Compound	Symmetry	Case	Theory	Strain normal to the (0001) plane [%]
InGa$_3$Se$_3$S	P3m1, No. 156	+1% biaxial strain in the (0001) plane	PBE+D3(BJ)	-0.675